Computed values

Calculations on rock salt AlN with Sc on 4.17% of the cation sites (stress-free, one quasi-random Al46Sc2N48 cell) with r2SCAN+rVV10 yield an average Bader charge of Al of 2.54 e, an average Bader charge of Sc of 1.90 e and an average Bader charge of N of -2.52 e. With ωB97M-V//ωB97X-D3(BJ), we obtain for the gas-phase protolysis Nb((CH3)3CN)(N(CH3)2)3 + HCOOH → Nb((CH3)3CN)(N(CH3)2)2(HCOO) + HN(CH3)2 (remark: this method missed its lab check on transition metals' reaction enthalpies) a ΔH_rxn at 298 K of -88.2 kJ/mol, a reaction Gibbs energy ΔrG at 100 °C and 1 bar of -88.2 kJ/mol, a reaction Gibbs energy ΔrG at 200 °C and 1 bar of -88.4 kJ/mol, a reaction Gibbs energy ΔrG at 300 °C and 1 bar of -88.6 kJ/mol and a reaction Gibbs energy ΔrG at 400 °C and 1 bar of -88.8 kJ/mol. With r2SCAN+rVV10, we obtain for wurtzite Zn₀.₆₇Mg₀.₃₃O:Na (4.17% of cation sites) with compensating O vacancies (2.08% of O sites) (zero stress, single Zn₃₀Mg₁₆Na₂O₄₇ SQS, lowest-energy unconstrained switching path found, 48 f.u. reversed) a transition-state volume per cation of 22.89 Å3, a c/a at the transition state of 1.353 and a calculated Eg (at the transition state) of 1.87 eV. Calculations on the band of the bend of SiH bonded to two Si (the higher in wavenumber of 2 such; one mode per cell) at the reacting site after the step Cl* + H* → HCl(g) (with both atoms from the first of two neighbouring top atoms that aren't dimerised (SiH-Cl and SiH-H); each site atom also has an outer H) on Si(001)-(2×1):H surface (termination intact outside the sites involved) (cell area 2.4 nm²) with DFT-PBEsol (remark: the product may have lower forms) yield a harmonic normal-mode frequency of 616 cm^-1. With r2SCAN+rVV10, we obtain for atomic F adsorbed on Pt(111), with a quarter layer of O in fcc hollows (2×2) (coverage 0.94 per nm²) (remark: not checked against measurements; the program warned about an electronic state) an energy of adsorption, negative when adsorption is favorable of -3.01 eV and an adsorption energy relative to ½ F₂ of -2.15 eV. With rev-vdW-DF2, we obtain for the reaction Pt(CH3C(O)CHC(CH2)O)(acac)* → Pt(acac)* + CH3C(O)CHC(CH2)O* on Si-terminated PtSi(011) (axes b < a < c) (acac: acetylacetonate) (remark: this method missed its lab check; the barrier may be far too high, as the path may not begin at the reactant's lowest pose) a forward barrier Ea,fwd, referenced to the adsorbed reactant of 0.48 eV. Calculations on Br at the O position (BrO) in alpha-quartz SiO₂ (charge +1, atom: Si with 3 O at 1.58 to 1.59 Å and 1 Br at 2.30 Å, 2.3 Å from the defect) with HSE06 ΔSCF on r2SCAN geometries (remark: such values missed their lab check; the frozen core may make Si's shifts 10 to 20% too large) yield a ΔEB(Si 2p) relative to the perfect crystal of 1.46 eV. Calculations on ZrO₂ with the monoclinic P21/c structure, Al acceptors on 6.25% of the cation sublattice, O-site vacancies (1.56%) providing charge compensation (lattice-matched to the polar phase's (001) plane under +2% biaxial strain, own minimum-energy orientation, cation disorder from a single Zr₃₀Al₂O₆₃ SQS) with DFT-PBEsol (remark: not checked against measurements; the polar phase is strongly distorted) yield a ΔE vs. polar Pca21 film of -73.5 meV per formula unit. Calculations on the reaction IrH(PF₃)₂(g) → IrH(PF₃)(g) + PF₃(g) with ωB97M-V//ωB97X-D3(BJ) (remark: not checked against measurements) yield a BDE at 0 K of 1.95 eV. With r2SCAN+rVV10 with PBEsol's Born charges and ε∞, we obtain for anatase-phase TiO₂ with 1 Pb substituted for Ti and 1 O atom removed in a cell of 8 formula units (clamped single-domain crystal at 0 K, lowest-energy atomic arrangement found, optimized at zero stress, space group Cm, referred to ideal anatase axes a ≤ b) (remark: this method missed its lab check; the anatase cell is partly reconstructed; the cell is polar, so this may be a frozen ferroelectric's response) a large-signal εr (E ∥ a, ±1 MV/cm) of 39.8, an a-axis polarisation induced by a field of 1 MV/cm of 3.43 μC/cm2 and an a-axis stored energy density U at 1 MV/cm of 1.69 J/cm³. With LDA on r2SCAN+rVV10 geometries, we obtain for a free-standing (001) film of 6 cation layers cut from polar orthorhombic (Pca21) HfO2 (polar axis c, with 1 × (O replaced by NH) on each face per 26 Å² cell, faces named by its polarization as cut) (remark: not checked against measurements; the film left that phase as it relaxed, and what it became depends on the search; sensitive to the arrangement of H) a vacuum-level shift on going from the negatively to the positively polarised face of 0.00 eV. Calculations on Se at the O position (SeO) in monoclinic InGaZnO₄ (space group P2/m, No. 10) (Ga and Zn ordered in rows, charge +3, spin 1/2, on the O site with 1 Ga and 3 In at a mean 2.15 Å, about C1 symmetry, nucleus: Zn with 4 O at 1.94 to 2.15 Å, 2.92 Å from the atom with the most spin) with DFT-HSE06 (remark: this charge is never the stable one; the isotropic part lacks core polarization) yield a smallest-magnitude principal value of the ⁶⁷Zn hyperfine tensor of -4.98 MHz, a ⁶⁷Zn principal hyperfine coupling constant (intermediate in magnitude) of -5.80 MHz and a ⁶⁷Zn principal hyperfine coupling constant (largest in magnitude) of -6.18 MHz. With r2SCAN + T-matrix and Boltzmann transport, we obtain for an interstitial Fe atom (Feᵢ) in α-Ga₂O₃ (defect density 1e20 cm-3, +2 charge state, 4 unpaired spins, 300 K, BTE-RTA, electron-phonon scattering not included) (remark: this method missed its lab check on dopants that give free carriers; the defect's scattering is probably a little low; leaves out scattering by the defect's spin or reorientation) a ν at 50% cumulative κL of 2.2 THz and a MFP at the 50% point of the phonon thermal conductivity accumulation function of 64 nm. With DFT-r2SCAN, we obtain for tetragonal (P42/nmc) HfO2 with Zn on 9.38% of the cation sites and compensating vacancies on 4.69% of the O sites (stress-free, one quasi-random Hf29Zn3O61 cell) (remark: the same calculation in r2SCAN+rVV10 missed its lab check; the tetragonal cell is distorted, and is tetragonal only on average) an εr^S (static, mean) of 24.6, a smallest eigenvalue of the static εr tensor at zero strain change of 21.7, an intermediate principal component of the static permittivity tensor (clamped) of 25.0 and a largest eigenvalue of the static dielectric tensor at fixed strain of 27.1. Calculations on a 5-layer stack of WSe2 in AbA CaC AcA BaB AbA stacking (sites lettered from the bottom, anions in capitals) with DFT (LDA) (remark: not checked against measurements) yield a calculated Eg of 0.94 eV. Calculations on the nitrogen–scandium neutral-atom pair in isolation (most stable electronic state found, E = 0 for the dissociated atoms) with scalar-relativistic CCSD(T) (remark: not checked against measurements) yield a pair potential V(r) at r = 1 Å of 19.29 eV, a pair potential V(r) at r = 1.1 Å of 9.721 eV, a pair potential V(r) at r = 1.2 Å of 4.011 eV, a pair potential V(r) at r = 1.3 Å of 0.493 eV and a pair potential V(r) at r = 1.4 Å of -1.637 eV. Calculations on the IrH(PF₃)₄* → Ir(PF₃)₄* + H* step on the Si-terminated IrSi(011) slab (axes b < a < c) with rev-vdW-DF2 (remark: this method puts whole depositions too far uphill) yield a reaction energy for separately adsorbed reactants and products of -0.49 eV. Calculations on an O atom (bonded to 2 In and 1 Zn; 3.03 Å from the defect) at an O vacancy (charge 0; the missing O was bonded to 2 In and 1 Ga; nearest metals In at 2.0 Å, In at 2.4 Å, Ga at 2.6 Å, Zn at 3.1 Å and In at 3.8 Å) in a-In–Ga–Zn–O with cation ratio In:Ga:Zn = 1:1:2 with LAK on r2SCAN geometries (remark: such values missed their lab check; a learned potential made the glass) yield a ¹⁷O quadrupole coupling C_Q (eQV_zz/h) of 5.66 MHz. With optB88-vdW//r2SCAN+rVV10, we obtain for the reaction WCl5 → WCl5* (between the inhibitors) at a full inhibitor layer of bis(dimethylamino)dimethylsilane (bound by SiMe2(NMe2)2 → SiC4H12N* + C2H6N*; 1.3 per nm²) on bare W(110) (1.48 nm² cell) (remark: not checked against measurements; the top may be a constrained point on the way into the layer) an apparent activation energy relative to the separated reactants of -1.03 eV. Calculations on gaseous GeMe3(OiPr) with PBE0-D3(BJ) yield a dipole moment of 1.49 D, an E(HOMO) of -7.13 eV, a calculated frontier orbital energy gap of 6.83 eV, a zero-point energy (ZPE) of 545.8 kJ/mol, a S⦵(298 K) of 474 J/(mol K) and a harmonic wavenumber of the most intense infrared absorption of 836 cm^-1. With DD-PBE0 on HSE06 geometries, we obtain for a H–vacancy defect pair (Hᵢ–V_N) in w-AlN (charge +1, spin 1/2, about C1 symmetry, nucleus: N with 4 Al at 1.85 to 1.90 Å, 1.85 Å from the atom with the most spin, mean of 2 alike) (remark: this charge is never the stable one) a ¹⁴N isotropic hyperfine coupling constant of 14.3 MHz, a ¹⁴N anisotropic hyperfine constant b (A∥ = a + 2b) of 1.94 MHz and a spin density integrated over the atom's Voronoi cell of 0.042 electrons. With r2SCAN-D4//ωB97X-D3(BJ), we obtain for gaseous MnMe(CO)4⁺ (quartet, cation of: tetracarbonyl(methyl)manganese) (remark: a ground state's spin is unsure) a doublet-state electronic energy with respect to the quartet state of -0.40 eV and an electronic energy difference (sextet minus quartet) of 0.68 eV. Calculations on the reaction Si-N + H2S → Si-SH + H-N of one molecule with one Si-N bond in a-SiCN:H with 39 at.% H (modeled as Si₃₆N₂₂C₂₈H₅₄) (local geometry of one site picked for a low-energy final state: 1.79 Å bond from the attacked Si (4 N ligands) to the leaving N (bound to 3 Si, angles to the bond 112° and 127°)) with r2SCAN+rVV10 (remark: not checked against measurements; the glass is a bond-switching model) yield a relative energy ΔE of the reactant complex (free gas + empty glass = 0) of -0.42 eV. In experiments on NiSi (Pnma), the work function is 4.82 eV. With DFT-r2SCAN, we obtain for the (001) surface of orthorhombic NiSi (space group Pnma, No. 62) (MnP-type structure, axes b < a < c, 16.7 Å slab, cut between atomic planes 0.93 Å apart, with Si outermost on both sides, reconstructed in a cell of 5.11 × 6.69 Å) a work function φ of 4.50 eV.